DFT results

Compound; Case; Method; Remark; log10 of the reactive uptake coefficient at 300 °C, excluding site blocking by the layer
the reaction CH3CH2OH* → CH3CH2O* + H* on Mo(110) precovered with 2.3 (Cp) per nm²; 1.75 nm² cell; harmonic transition-state theory on r2SCAN+rVV10//rev-vdW-DF2; "the same calculation in rev-vdW-DF2 missed its lab check on clean surfaces' barriers; any barrier to entering the layer is left out"; 0.0
the reaction Ir(MeCp)(cod)* → Ir(cod)* + (MeCp)* on Ir(211) precovered with 7.7 O per nm²; 1.82 nm² cell, cod: 1,5-cyclooctadiene; harmonic transition-state theory on RPBE//rev-vdW-DF2; may be too fast, as any rise to the separated fragments isn't counted; -24.1
SiH(CH3)3* → Si(CH3)3* + H* on Ru(0001) already carrying 5.9 × 10¹⁴ CH3/cm²; slab cell with a surface area of 1.02 nm²; harmonic transition-state theory on RPBE//rev-vdW-DF2; "any barrier to entering the layer is left out; may be too fast, as any rise to the separated fragments isn't counted"; -15.4